When BaRh2AsP (Cmcm) is calculated with r2SCAN (remark: metallic, and in good metals electrons carry most of the heat), the B/G ratio is 2.04, the longitudinal sound velocity is 4.45 km/s, the shear wave velocity is 2.42 km/s, the average sound velocity is 2.70 km/s, the Debye temperature TD is 293 K and the κ_min is 0.69 W m⁻¹ K⁻¹.
We ran r2SCAN on BaRu(BO3)2 (R-3c, no. 167) and found that its B/G ratio is 3.57, its longitudinal sound velocity is 5.59 km/s, its shear wave velocity is 2.52 km/s, its average sound velocity is 2.85 km/s, its Debye temperature TD is 366 K and its κ_min is 1.1 W m⁻¹ K⁻¹.